Simulation summary

1. ordered MoS1.5Te0.5 in Pmn21: r2SCAN+D3(BJ) average volume per atom 19.8 Å3/atom